Computed values

Calculations on single Cl atom adsorbed on the bcc Mo(110) surface in each periodic cell (112 Å² surface cell) with r2SCAN + Boltzmann transport (remark: this method missed its lab check) yield a diffuse scattering fraction 1 - p (0 for specular scattering) of 0.288, a surface-scattering contribution to the resistivity–thickness product per surface, thick-film limit, averaged over current directions of 3.04 μΩ cm nm, a Δρ·d per surface, thick-film limit, I ∥ [001] of 3.43 μΩ cm nm, a Δρ·d per surface, thick-film limit, I ∥ [1-10] of 2.65 μΩ cm nm, a σd (diffuse scattering, per defect) of 20.5 Å² and a ρt (defective) − ρt (clean), scaled to an areal defect density of 1 nm⁻² of 2.16 μΩ cm nm.
Calculations on gaseous NiCl2(PH3) (name: dichloro(phosphine)nickel) with ωB97M-V//ωB97X-D3(BJ) yield an energy of the optimised anion relative to the vertically formed anion of -0.24 eV.
With RPBE//r2SCAN+rVV10, we obtain for the reaction C2H3O2* → CH3* + CO2 at a full inhibitor layer of acetic acid (bound by AcOH → C2H3O2* + ½ H2; 5.6 per nm²) on bare (100) face of TiN (1.78 nm² cell) (remark: r2SCAN+rVV10 missed its lab check on layers' densities and losses) an energy of reaction to the adsorbed products of 2.24 eV, a ΔE_rxn (separated products) of 1.84 eV and a by-product desorption energy of -0.40 eV.
Calculations on the reaction Ge-H* + SiH3Me → Ge-SiH2Me* + H2 (SiH3Me = methylsilane) on Si₀.₅Ge₀.₅(100)-2×1 surface with one hydrogen atom bonded to each end of every dimer (1.22 nm² cell, gas at 10 Pa) with transition-state theory on r2SCAN+rVV10 (remark: this method missed its lab check on sticking probabilities; one random arrangement of the alloy) yield a log₁₀ of the Arrhenius prefactor for the surface reaction starting from the adsorbed state, in s⁻¹, at 250 °C of 12.5 and a log10 k_fwd (k_fwd in s⁻¹, adsorbed reactant) at 250 °C of -6.5.
With RPBE//rev-vdW-DF2, we obtain for the elementary step Mo(NH)I₃* + H* → Mo(NH)I₂* + HI* on β-Mo₂N(001) with mixed Mo/N termination (remark: this method puts whole depositions too far uphill; the program warned about an electronic state) a reaction energy at infinite separation of the adsorbed species of 1.65 eV.
Calculations on the GeBrI⁻ + Br dissociation channel of electron attachment to an isolated GeBr₂I molecule with B2GP-PLYP-D3(BJ)//ωB97X-D3(BJ) (remark: not checked against measurements) yield a thermochemical onset at 0 K of -0.12 eV.
With transition-state theory on rev-vdW-DF2//r2SCAN+rVV10 (no better than guessing on published processes), we obtain for the initial uptake of tetrakis(dimethylamido)hafnium after the inhibitor 3-hexyne (100 Pa; a full layer wherever it stays) on bare tungsten(110) versus amorphous HfO₂, OH coverage 6.7 nm⁻² (precursor at 10 Pa) (remark: this method missed its lab check on sticking probabilities; first steps on ideal surfaces, not a film's selectivity; one patch of a glass that a learned potential made; this approach missed its lab check on selectivity; uptake on W(110) is rough) a log10 of the ratio of the uptake rate on W(110) to that on HfO₂ at 150 °C of -23.7, a log10 of the ratio of the uptake rate on W(110) to that on HfO₂ at 250 °C of -21.2 and a log10 of the ratio of the uptake rate on W(110) to that on HfO₂ at 350 °C of -19.3.
With HSE06 on r2SCAN+rVV10 geometries, we obtain for silicon-doped HfO₂, antipolar orthorhombic phase (Pbca), dopant concentration 6.25% of cation sites (clamped to the polar phase's (001) plane at -3% biaxial strain, in its own lowest orientation, one quasi-random Hf30Si2O64 cell) (remark: not checked against measurements) a computed energy band gap (counting any defect levels) of 5.55 eV.
With r2SCAN+rVV10, we obtain for the reaction GeCl2(g) + H* → GeHCl2* (insertion in a surface bond) at a surface Si atom on H-covered Si(110) (1.25 nm² cell) a zero-point vibrational contribution to the activation energy out of the adsorbed precursor state of -0.04 eV, a ΔZPE of the transition state relative to the separated reactants of -0.03 eV, a ZPE shift of the initial-state adsorption energy (before reaction) of 0.01 eV and a zero-point vibrational energy (ZPVE) correction to the reaction energy of the product relative to the separated reactants of 0.05 eV.
With r2SCAN+rVV10//rev-vdW-DF2, we obtain for ring-closed CH₂CHCHCHCHCH adsorbed on the silicon-terminated (110) face of Mo₃Si (remark: the same calculation in rev-vdW-DF2 missed its lab check) a formation energy relative to CH₄(g) and H₂(g) of 6.13 eV.
Calculations on a Si vacancy near the interface of SiO2 on 4H-SiC(11-20) (3.8 Å into the 4H-SiC from interface 2, at a site bonded to 4 C) with HSE06 hybrid DFT (remark: one site in one model; this method missed its lab check) yield an isotropic C-13 HFC of the atom with the most spin, q = -1 of 46.9 MHz.
Calculations on perovskite SrSnO3 ((111) film at 0% biaxial strain, space group Pnma, pseudocubic axes a ≤ b ≤ c, single domain at 0 K and fixed strain) with r2SCAN+rVV10 with PBEsol's Born charges and ε∞ (remark: not checked against measurements) yield a smallest principal component of the static permittivity tensor of 14.7, an intermediate principal static dielectric constant of 16.3 and a largest principal component of the total (electronic + ionic) static dielectric tensor of 17.1.
With DFT (PBEsol), we obtain for Ta diffusion in fcc Cu (bulk) (remark: the same calculation in r2SCAN missed its lab check) a relative energy of substitutional Ta, referenced to the most stable Ta state there of 0.00 eV and an excess energy of the Ta_Cu–V_Cu defect complex over the most favorable Ta state there of 1.22 eV.
Calculations on an O atom (bonded to 2 Ga and 1 Zn; 2.51 Å from the defect) at an O vacancy (charge 0; the missing O was bonded to 3 Ga; nearest metals Ga at 1.6 Å, Ga at 1.7 Å, Ga at 2.4 Å, Ga at 2.8 Å and Zn at 3.1 Å) in amorphous Ga-Zn oxide (Ga:Zn = 2:1) with HSE06 on r2SCAN geometries (remark: such values missed their lab check; a learned potential made the glass; includes a lasting rearrangement of the glass) yield a nuclear quadrupole coupling constant C_Q of ¹⁷O of 5.83 MHz.
With rev-vdW-DF2, we obtain for SiN on the Ni/Si-terminated (111) surface of NiSi a closest N(ads)–Si(surf) contact of 1.79 Å, a closest N(ads)–Ni(surf) contact of 2.13 Å, a shortest adsorbate-surface Si-Si bond length of 2.36 Å, a closest Si(ads)–Ni(surf) contact of 2.58 Å and an adsorbate N–Si bond length of 1.81 Å.
Calculations on an N dangling bond (backed by two Si) near the interface of Si₃N₄ on Si(001) (1.6 Å into the amorphous Si3N4 from interface 1, total charge 0, reaction: N-H + H′2 → N-H′ + HH′) with r2SCAN meta-GGA (remark: one path at one site in one model; not checked against measurements) yield a total-energy change from initial to final state of 0.00 eV.